BEEF-vdW predicts that the (001) surface of LuSn2 (Cmcm) (8.5 Å film) has an E_vac − EF of 4.13 eV. GGA-PBEsol predicts that a film with its surfaces parallel to the (100) planes of Al3Sc2Ge2 (approximately 10 Å thick, indexed in the ordered unit cell, with Mg on the outermost Al sites) has an E_vac − EF of 3.43 eV. GGA-PBEsol predicts that the (001) surface of NaRhF6 (Fm-3m) (12.5 Å film) has an E_vac − EF of 7.68 eV. HSE12s gives the Nb2B3(001) surface (Cmcm) (6.2-Å-thick slab) an E_vac − EF of 4.37 eV.